| crystal | case | method | remark | initial-state S 2p binding-energy shift caused by the defect (one atom 4.2 Å from the defect's centre, the lower in value of 2 sorts there) [eV] | initial-state S 2p binding-energy shift caused by the defect (one atom 4.2 Å from the defect's centre, the higher in value of 2 sorts there) [eV] | initial-state O 1s binding-energy shift caused by the defect (one atom 4.3 Å from the defect's centre) [eV] | initial-state O 1s binding-energy shift caused by the defect (one atom 4.4 Å from the defect's centre) [eV] | initial-state S 2p binding-energy shift caused by the defect (one atom 4.5 Å from the defect's centre) [eV] |
|---|---|---|---|---|---|---|---|---|
| amorphous HfO2/monolayer MoS2 stack | Cl on S's site with added H (charge +2; 0.6 Å into the monolayer MoS2 from the interface; nearest its centre are Cl at 1.5 Å, H at 1.5 Å and O at 1.9 Å) in a stack | PBEsol on HSE06+D3(BJ) geometries | atoms' shifts narrowly missed their lab check; one small model of the interface | 0.39 | 0.53 | 0.21 | 0.33 | 0.37 |